Calculated properties

trigonal Cr2K3NaO8, at 3 GPa by DFT (PBE) => ΔV/V -8.159 %
C4Ge4Si5Sn3 in P3m1, at 10 GPa by r2SCAN meta-GGA => ΔV/V -8.187 %
ordered Hf0.5Ti0.5O2 in I-4m2, at 10 GPa by DFT (PBEsol) => ΔV/V -4.834 %
CGe6Si5 in P3m1, at 5 GPa by DFT (PBEsol) => ΔV/V -5.109 %
Ti8C5 in R-3m, at 16 GPa by DFT (PBE) => ΔV/V -7.727 %
LaNaO6Zr2 in P4/mmm, at 16 GPa by DFT (PBE) => ΔV/V -8.214 %
CdSe4Y2 in P3m1, at 0.5 GPa by DFT (PBEsol) => ΔV/V -1.117 %
BrIn3O4 in P4/mmm, at 8 GPa by DFT (PBEsol) => ΔV/V -10.57 %
GeO6SrTi2 in P4/mmm, at 4 GPa by DFT (PBEsol) => ΔV/V -1.984 %
Zn2SeTe in P3m1, at 6 GPa by DFT (PBEsol) => ΔV/V -8.400 %
ordered Co2Si0.25Ge0.75 in P-6m2, at 2.5 GPa by r2SCAN meta-GGA => ΔV/V -1.048 %
CaHf2O7Sr2 in I4mm, at 3 GPa by DFT (PBE) => ΔV/V -2.044 %
N3NbTa2 in P-62m, at 2 GPa by DFT (PBEsol) => ΔV/V -0.604 %
LiBiHf2O6 in I-42m, at 8 GPa by DFT (PBEsol) => ΔV/V -4.625 %
AgGaY2 in P4/mmm, at 1.5 GPa by DFT (PBEsol) => ΔV/V -1.937 %
O3Sc2 in R-3c, at 4 GPa by DFT (PBEsol) => ΔV/V -2.070 %
AgAu2InSn in P3m1, at 2 GPa by DFT (PBE) => ΔV/V -2.841 %
SeSiSr3 in P3m1, at 2 GPa by DFT (PBE) => ΔV/V -8.520 %
HfNbO8Zr2 in R-3m, at 7.5 GPa by DFT (PBEsol) => ΔV/V -2.643 %
CuCd4As3 in P-6m2, at 3 GPa by DFT (PBEsol) => ΔV/V -5.416 %
Ge2SiC in P-6m2, at 4 GPa by rev-vdW-DF2 => ΔV/V -16.70 %
Pb3S4Zn in R-3m, at 2 GPa by DFT (PBEsol) => ΔV/V -2.806 %
HfSi in P63/mmc, at 4.5 GPa by DFT (PBE) => ΔV/V -3.768 %
3R-MoSSe in R3m, at 2 GPa by PBE+D3(BJ) => ΔV/V -3.362 %
Sr2RuSnO6 in P4/mmm, at 2 GPa by DFT (PBE) (remark: not the ground state) => ΔV/V -1.294 %
GaAlP2 in R3m, at 6 GPa by DFT (PBEsol) => ΔV/V -5.949 %
Se5Te3Ti3W in P3m1, at 1 GPa by rVV10 => ΔV/V -2.522 %
SnTiTe4 in P-3m1, at 3 GPa by rev-vdW-DF2 => ΔV/V -7.203 %
CaFe2HfO6 in R32, at 1.5 GPa by DFT (PBEsol) => ΔV/V -0.894 %
Au2GeInNi2Pd2 in P3m1, at 1.5 GPa by DFT (PBEsol) => ΔV/V -0.984 %
Cu10ScSr in P6/mmm, at 16 GPa by DFT (PBE) => ΔV/V -11.65 %
ReSSe3W in P3m1, at 1 GPa by PBE+D3(BJ) => ΔV/V -2.331 %